First-principles data

Crystal	Symmetry	System	Theory	Remark	Surface energy σ [J/m^2]
Mn<sub>6</sub>Ga<sub>2</sub>N(100) surface	No. 123	-	r²SCAN	-	1.30
MgZn<sub>7</sub>Sn<sub>8</sub>As<sub>16</sub>(101) surface	No. 82	-	r²SCAN	may be polar	0.76
Fe3Pd5	Cmmm	(010) surface	r²SCAN	-	1.85
CaTi<sub>2</sub>SnO<sub>6</sub>(031) surface	No. 38	-	GGA-PBEsol	-	0.97
spinel CdGa<sub>2</sub>O<sub>4</sub>(100) surface	No. 227	-	r²SCAN	-	1.24
Sc<sub>4</sub>N(021) surface	No. 15	-	r²SCAN+rVV10	-	1.57
SmNi2Sn2	P4/nmm	(112) facet, treated as non-magnetic	r²SCAN	-	1.20
Sm<sub>3</sub>InS<sub>6</sub>(310) surface	No. 58	-	r²SCAN	perhaps lowered by a distortion	0.82
Nb4ZnSi	P4/mcc	(310) surface	r²SCAN	-	2.50
Cd5OS4	I-4m2	(118) surface	r²SCAN	-	0.60
SnTe2	P-3m1	(01-11) surface	vdW-DF3-opt2	-	0.38
Rh<sub>5</sub>Ge<sub>3</sub>(120) surface	No. 55	-	r²SCAN	-	1.58
U<sub>2</sub>Ru<sub>5</sub>In(041) surface	No. 55	-	r²SCAN	-	1.52
Li<sub>2</sub>CuCo<sub>2</sub>O<sub>6</sub>(001) surface	No. 12	-	r²SCAN	-	0.69
Ti6ON2	Pnnm	(102) surface	r²SCAN	-	2.54
Sr<sub>4</sub>Ta<sub>2</sub>O<sub>9</sub>(0001) surface	No. 165	-	r²SCAN	-	0.61
TiAu<sub>4</sub>(301) surface	No. 87	-	r²SCAN	-	1.32
ScFeGe	P-62m	(30-31) surface	r²SCAN	-	1.73
beta1-Cu<sub>3</sub>Al(111) surface	No. 225	-	r²SCAN	-	1.84
Ag<sub>2</sub>HgSiSe<sub>4</sub>(001) surface	No. 121	-	r²SCAN+rVV10	may be polar	1.05
Hf<sub>2</sub>Al(211) surface	No. 140	-	GGA-PBEsol	-	1.95
Li2In2GeSe6	Cc	(110) surface	r²SCAN	-	0.27
Nb<sub>2</sub>In(105) surface	No. 139	-	r²SCAN	-	1.89
thortveitite-type Y<sub>2</sub>Si<sub>2</sub>O<sub>7</sub>(20-1) surface	-	-	r²SCAN	-	1.24
Zr<sub>4</sub>SiAs(112) surface	No. 124	-	r²SCAN	-	1.90
La<sub>5</sub>Ta<sub>2</sub>O<sub>12</sub>(11-1) surface	No. 12	-	r²SCAN	-	0.95
Ga<sub>16</sub>Al<sub>16</sub>BiAs<sub>31</sub>(100) surface	No. 42	-	r²SCAN	-	0.75
Pb<sub>7</sub>In<sub>16</sub>ZrO<sub>40</sub>(110) surface	No. 42	-	r²SCAN	-	1.25
C40 TaSi<sub>2</sub>(20-21) surface	-	-	r²SCAN	-	2.32
MgSnN<sub>2</sub>(100) surface	No. 33	-	r²SCAN+rVV10	-	1.95
Ga27As26N	P1	(001) surface	r²SCAN	may be polar	0.87
LaVGe<sub>3</sub>(10-10) surface	No. 194	-	r²SCAN+rVV10	-	1.41